Computed values

compound & space group & case & method & density of states within about 0.2 eV of the Fermi energy [states/eV per atom] \\
\hline
Mg$_8$ScPt$_6$ (11$\bar{2}$0) surface & R$\bar{3}$ & thickness t = 7.7 Å & optB88-vdW & 0.420 \\